{"formula": "TiTa", "sg": "Cmmm", "case": "+2.4% uniaxial strain along [100], other dimensions held", "xc": "rSCAN", "density of states within about 0.2 eV of the Fermi level [states/eV per atom]": 1.757, "mean Fermi velocity [10⁵ m/s]": 3.436}
{"formula": "orthorhombic FNNb", "sg": "Cmmm, #65", "xc": "LDA", "density of states within about 0.2 eV of the Fermi level [states/eV per atom]": 0.527}
{"formula": "tetragonal NbO4Ti", "sg": "P4/mmm, #123", "case": "uniaxial strain ∥ [001]: +1.6%, transverse dimensions constant", "xc": "LDA", "density of states within about 0.2 eV of the Fermi level [states/eV per atom]": 0.718, "spin polarisation near the Fermi level [%]": 69.90, "largest spin moment on one atom [μB]": 0.445}
{"formula": "tetragonal AlLa2O6Ru", "sg": "P4/mmm, #123", "case": "pressure: 1.5 GPa", "xc": "PBE", "density of states within about 0.2 eV of the Fermi level [states/eV per atom]": 0.294, "spin polarisation near the Fermi level [%]": -22.46}
{"formula": "AsTaS4", "sg": "Cmmm", "xc": "PW91", "density of states within about 0.2 eV of the Fermi level [states/eV per atom]": 0.234}
{"formula": "rhombohedral C2N2Ti3V", "sg": "R3m, #160", "xc": "PBEsol", "density of states within about 0.2 eV of the Fermi level [states/eV per atom]": 0.405}
{"formula": "B2 CuPd", "xc": "PBE", "remark": "doubtful", "density of states within about 0.2 eV of the Fermi level [states/eV per atom]": 0.715}
{"formula": "L12 In3Y", "xc": "PBEsol", "density of states within about 0.2 eV of the Fermi level [states/eV per atom]": 0.470, "shear modulus (Hill average) [GPa]": 30.38, "Young's modulus (Hill average) [GPa]": 78.48, "elastic constant C11 [GPa]": 100.2, "elastic constant C12 [GPa]": 43.97, "elastic constant C44 [GPa]": 31.99}
{"formula": "orthorhombic Ag3In3Sn2", "sg": "Pmm2, #25", "xc": "r²SCAN", "density of states within about 0.2 eV of the Fermi level [states/eV per atom]": 0.348}
{"formula": "rhombohedral CoOPdSe", "sg": "R3m, #160", "xc": "r²SCAN", "density of states within about 0.2 eV of the Fermi level [states/eV per atom]": 0.443, "mean Fermi velocity [10⁵ m/s]": 2.854}
{"formula": "gray antimony (Sb)", "case": "pressure: 1 GPa", "xc": "PBE", "remark": "doubtful: the k-mesh, or the interpolation on it, may be too coarse", "density of states within about 0.2 eV of the Fermi level [states/eV per atom]": 0.063}
{"formula": "AgCrWS4", "sg": "P2/m", "xc": "r²SCAN", "density of states within about 0.2 eV of the Fermi level [states/eV per atom]": 0.288, "spin polarisation near the Fermi level [%]": -70.37, "largest spin moment on one atom [μB]": 2.643}
{"formula": "trigonal Ge2PbSi", "sg": "P3m1, #156", "xc": "rev-vdW-DF2", "density of states within about 0.2 eV of the Fermi level [states/eV per atom]": 0.140}
{"formula": "Sr2TiTaO6", "sg": "P4/mmm", "case": "-3% uniaxial strain along [100]", "xc": "PBE", "density of states within about 0.2 eV of the Fermi level [states/eV per atom]": 0.215, "energy relative to the unstrained cell [meV/atom]": 12.88, "uniaxial stress, positive in tension [GPa]": -10.97}
{"formula": "hexagonal AsTi", "sg": "P63/mmc, #194", "case": "biaxial ε∥ = +2%, (0001) plane", "xc": "LDA", "density of states within about 0.2 eV of the Fermi level [states/eV per atom]": 0.510}
{"formula": "Heusler AuCuZn2", "sg": "Fm-3m", "xc": "PBE", "density of states within about 0.2 eV of the Fermi level [states/eV per atom]": 0.245, "mean Fermi velocity [10⁵ m/s]": 13.63}